## (2×1)-reconstructed Si(100) surface with each dimer bearing one H and one OH, the latter always on the same side of the row, and then 0.8 × 10¹⁴ cm⁻² of F put in place of OH, recoil ejection of SiF from the surface, 8.701 eV center-of-mass recoil of SiF along the outward normal, with its Si atom 2.11 Å below the highest atom and 3 Si-Si bonds to the substrate, cell area 1.18 nm², T = 0 K, one trajectory
r2SCAN molecular dynamics results
strongest force attracting the SiF species back towards the surface: 4.55 eV/Å
SiF height relative to its initial position at maximum force: 1.20 Å
angle of departure from the surface normal as the recoiling SiF comes clear: 45 °
E_∥ of SiF as it clears the surface: 0.57 eV
internal kinetic energy of SiF at the moment of escape: 0.04 eV
substrate kinetic energy as SiF escapes from the surface: 0.60 eV